DFT results

r2SCAN meta-GGA gives Na2SrPuO4 in P2/m a calculated least direct gap of 1.44 eV and a calculated band gap with spin-orbit coupling of 1.17 eV.